Simulation summary

RbMgH2F [P4/mmm] by r2SCAN+D3(BJ) -> enthalpy of formation -1.41 eV/atom